Simulation summary

Pt2GeSi [Pmc21] was studied in DFT-PBE, where its distance from Ge to its farthest first-shell neighbor equals 2.994 Å.

Within DFT-PBE, ordered Si0.5Ge0.375Sn0.125 [Cm] (uniaxially strained by +2.4% along [010]) is found to have a distance from Ge to its farthest first-shell neighbor of 2.610 Å and an average lateral strain of -0.478 %.

W2VGe3Si3 [Cm] (-4.5% (001) biaxial strain) was studied in DFT-PBEsol, where its distance from Ge to its farthest first-shell neighbor equals 2.722 Å and its out-of-plane strain normal to (001) equals 1.904 %.

Within DFT-PBEsol, GeSi5 [Imm2] (uniaxially strained by +1% along [001]) is found to have a distance from Ge to its farthest first-shell neighbor of 2.412 Å and an average lateral strain of -0.278 %.

SiGe2N4 [P21/m] (+1% (010) biaxial strain) was studied in DFT-PBEsol, where its distance from Ge to its farthest first-shell neighbor equals 1.868 Å and its out-of-plane strain normal to (010) equals -0.423 %.

Within DFT-PBEsol, Si2CGe [Cm] (uniaxially strained by -1.2% along [100]) is found to have a distance from Ge to its farthest first-shell neighbor of 2.404 Å and an average lateral strain of 0.330 %.

Within DFT-PBEsol, W3GeSi5 [Fmm2] (10 GPa) is found to have a distance from Ge to its farthest first-shell neighbor of 2.616 Å and a volume strain εV of -3.995 %.

Within DFT-PBEsol, CoNi3Ge2Si2 [Pm] (+0.5% biaxial strain in the (001) plane) is found to have a distance from Ge to its farthest first-shell neighbor of 2.763 Å and an out-of-plane strain normal to (001) of -0.488 %.

ZrGe3O8 [C222] was studied in DFT-PBE, where its distance from Ge to its farthest first-shell neighbor equals 2.006 Å.

Within DFT-PBEsol, NiPdGe2 [Pmn21] (uniaxially strained by +1.2% along [010]) is found to have a distance from Ge to its farthest first-shell neighbor of 2.893 Å and an average lateral strain of -0.475 %.

Within DFT-PBE, ordered Sn0.5Ge0.25Si0.25O2 [Cmm2] (+1.5% (010) biaxial strain) is found to have a distance from Ge to its farthest first-shell neighbor of 2.029 Å and an out-of-plane strain normal to (010) of -0.522 %.

Ge2BiSbTe5 [Cm] (-1.5% (001) biaxial strain) was studied in DFT-r2SCAN, where its distance from Ge to its farthest first-shell neighbor equals 3.398 Å and its out-of-plane strain normal to (001) equals 0.867 %.

ordered Ge0.75Si0.25 [Cm] (-3% (001) biaxial strain) was studied in DFT-PBEsol, where its distance from Ge to its farthest first-shell neighbor equals 2.449 Å and its out-of-plane strain normal to (001) equals 1.998 %.

PtNiGeSi [Pm] (at 15 GPa) was studied in DFT-PBE, where its distance from Ge to its farthest first-shell neighbor equals 2.656 Å and its volume strain εV equals -7.683 %.

GeC [Cm] (uniaxially strained by +2.4% along [010]) was studied in DFT-PBEsol, where its distance from Ge to its farthest first-shell neighbor equals 2.552 Å and its average lateral strain equals -0.344 %.

ordered W0.75Mo0.25Ge0.25Si1.75 [Pm] (-1% (010) biaxial strain) was studied in DFT-r2SCAN, where its distance from Ge to its farthest first-shell neighbor equals 2.647 Å and its out-of-plane strain normal to (010) equals 0.352 %.

Ge3Si7 [Cm] (-2.4% uniaxial strain along [010]) was studied in DFT-PBE, where its distance from Ge to its farthest first-shell neighbor equals 2.441 Å and its average lateral strain equals 0.470 %.

Within DFT-r2SCAN, ordered Sn0.5Si1.5GeC [Pmm2] (+3% (001) biaxial strain) is found to have a distance from Ge to its farthest first-shell neighbor of 2.448 Å and an out-of-plane strain normal to (001) of -2.309 %.

Within DFT-PBEsol, ordered Ge0.25Si0.75O2 [P2/m] (+1% (001) biaxial strain) is found to have a distance from Ge to its farthest first-shell neighbor of 1.928 Å and an out-of-plane strain normal to (001) of -0.943 %.

ordered Si0.5Ge0.5 [Pmma] (-3% (100) biaxial strain) was studied in DFT-PBEsol, where its distance from Ge to its farthest first-shell neighbor equals 2.415 Å and its out-of-plane strain normal to (100) equals 1.917 %.

ordered Li4Si0.5Ge0.5O4 [Amm2] was studied in DFT-PBE, where its distance from Ge to its farthest first-shell neighbor equals 1.792 Å.

PdPtGeSi [P21/m] (+1% (001) biaxial strain) was studied in DFT-PBE, where its distance from Ge to its farthest first-shell neighbor equals 3.006 Å and its out-of-plane strain normal to (001) equals -1.117 %.

NbHfGe4 [F222] (-1.5% (001) biaxial strain) was studied in DFT-PBE, where its distance from Ge to its farthest first-shell neighbor equals 3.408 Å and its out-of-plane strain normal to (001) equals 0.817 %.

ordered Ge0.25Si0.75 [C2/m] (1 GPa) was studied in DFT-r2SCAN, where its distance from Ge to its farthest first-shell neighbor equals 2.431 Å and its volume strain εV equals -1.066 %.